Computed values

Formula; Space group; System; Functional; Remark; Result
FeMn₄Ni₅(1 0 0) surface; C2/m, No. 12; 11.5 Å film; DFT-HSE06; -; work function 3.79 eV
Pd₄ScSn₂Y; R3̄m, No. 166; -; DFT-PBEsol; -; volume 18.0 Å³/atom
Ag₁₂Ga₃Pt; Im3̄m, No. 229; -; DFT-r2SCAN; -; "density 10.46 g/cm³; mean distance to the nearest neighbour 2.876 Å; lattice constant a 8.139 Å; mean distance from Pt to its 12 nearest neighbours 2.879 Å; mean distance from Ga to its 12 nearest neighbours 2.877 Å"
CN₃Nb₂Ta₂(112̄0) surface; P3̄m1, No. 164; 7.7 Å film; r²SCAN+SOC; -; work function 4.04 eV
Cu₂MoSe₄; -; ultrathin sheet; DFT-PBEsol; -; ionization potential 5.21 eV
Nb₃Ti₃Zr; -; thin (001)-oriented layer, about 15 Å thick (on the ordered crystal's own axes), with Sc for the outermost Zr; OFR2; -; work function 3.17 eV
CaMg8Al4; C2/m; neutral Mg interstitial, 26-atom cell; HSE12s; -; density of states within about 0.4 eV of the Fermi level 0.345 states/eV per atom
InSTi₂; R3m, No. 160; -; DFT-r2SCAN; -; "density of states within about 0.2 eV of the Fermi level 0.771 states/eV per atom; mean Fermi velocity 2.655 10⁵ m/s"
P₂SiZr; P1, No. 1; point defect As_P (next to 1 Si), 1 in 14; DFT-r2SCAN; -; substitution energy 0.38 eV
Co₂FeSb₂Sc(0 1 0) surface; Pmn2₁, No. 31; 8.2 Å film; DFT-HSE06; -; "density of states within about 0.2 eV of the Fermi level 0.205 states/eV per atom; spin polarisation near the Fermi level 85.64 %; largest spin moment on one atom 3.239 μB"
CaTi2O4-type iron(II) chromite; -; point defect V_Fe⁰, 42-atom cell; DFT-PBEsol; doubtful: the moment doesn't fit the electron count, so bands are partly filled on this k-mesh; "density of states within about 0.4 eV of the Fermi level 0.377 states/eV per atom; spin polarisation near the Fermi level -13.70 %; net spin moment of the cell 3.328 μB; largest spin moment on one atom 3.461 μB"
CdCoO2; P4/mmm; -; DFT-PBEsol; -; "density of states within about 0.4 eV of the Fermi level 0.877 states/eV per atom; spin polarisation near the Fermi level -85.71 %; shear modulus (Hill average) 38.22 GPa; Young's modulus (Hill average) 106.5 GPa; largest spin moment on one atom 2.590 μB; energy of mixing from CdO and CoO in the Fm-3m structure 194.7 meV/atom"
beta-Ti3Au; Pm-3n; Nb substituting for Au, 1 in 8; OFR2; doubtful: it includes the strain energy of another functional's geometry; substitution energy 2.20 eV
N₃Sc₂Zr(0 0 1) surface; Immm, No. 71; 14.3 Å film; HSE12s; -; calculated band gap 0.00 eV
AgAl₂CuSe₄; Amm2, No. 38; -; optB88-vdW; doubtful: it includes the strain energy of another functional's geometry; formation energy -0.63 eV/atom
CdGeK₂Se₄; I4̄2m, No. 121; -; MACE-MPA-0 (machine-learned potential); without LO-TO splitting; highest zone-center phonon 245 cm-1
Cl₆HgK₂Pb; R3, No. 146; point defect Sr_K (site 2 of 2), 1 in 6; DFT-r2SCAN; -; "calculated widest gap near the Fermi level 1.372 eV; calculated gap between filled and empty levels 0.414 eV"
S₂Se₆TaW₃; P6̄m2, No. 187; -; HSE06+D3(BJ); -; "elastic constant C33 93.47 GPa; elastic constant C44 26.55 GPa; Poisson's ratio (Hill average) 0.211"
Be₄BiP₆SbSn₄; P1, No. 1; -; DFT-HSE06; -; "density 4.906 g/cm³; mean distance to the nearest neighbour 2.309 Å; lattice constant a 6.815 Å; lattice constant b 6.860 Å; lattice constant c 7.893 Å; mean distance from Sb to its 2 nearest neighbours 2.435 Å"
CdCl₆KSb(112̄0) surface; P312, No. 149; 6.8 Å film; r²SCAN+SOC; doubtful: it includes the strain energy of another functional's geometry; surface energy 0.12 J/m2
ordered Sr₀.₅Ca₀.₅IrSi; P4mm, No. 99; -; DFT-r2SCAN; -; "lattice constant a 4.094 Å; lattice constant c 7.913 Å"
InSb2O4Br; P4/mmm; neutral Br vacancy, 32-atom cell; DFT-r2SCAN; doubtful; "net spin moment of the cell 0.099 μB; largest spin moment on one atom 0.002 μB"
AlAs₅Ga₅Sb; Pm, No. 6; point defect V_Ga⁰ (site 4 of 5), 24-atom cell, from the pure elements; SevenNet-0 (machine-learned potential); -; formation energy 1.28 eV
Ni₈Pt(1 0 0) surface; I4/mmm, No. 139; 3.7 Å film; HSEsol; doubtful: the cells may be in different spin or electronic states, so their differences needn't come from the stated change; work function 4.21 eV
HfPt₃S₈; C2/m, No. 12; -; r²SCAN+D3(BJ); -; formation energy -0.79 eV/atom
AsBBaIr₂(1 0 0) surface; I4mm, No. 107; 11.9 Å film; DFT-r2SCAN; -; "mean distance to the nearest neighbour 2.373 Å; distance between the film's outermost nuclei 11.21 Å; shortest distance between two atoms 1.987 Å"
Mo2RhNi; Pmmm; (110) surface, 11.0 Å film; PET-OMat-S (machine-learned potential); -; surface energy 2.25 J/m2
ordered K₂PtTe₀.₅Se₁.₅; Cm, No. 8; -; MS-PBEl; -; volume 29.9 Å³/atom
InBi; Cmce; neutral Bi-on-In antisite, 32-atom cell; HSEsol; -; density of states within about 0.4 eV of the Fermi level 0.488 states/eV per atom
PtCuAg4; C2/m; -; PET-OMAD-S (machine-learned potential); -; bulk modulus 139 GPa
Al₄Mo; Cm, No. 8; point defect Ag_Mo (11-fold site), 1 in 6; DFT-r2SCAN; -; substitution energy 1.55 eV
Ca₃Cu₂Ga₉; Immm, No. 71; -; HISS; -; density of states within about 0.4 eV of the Fermi level 0.180 states/eV per atom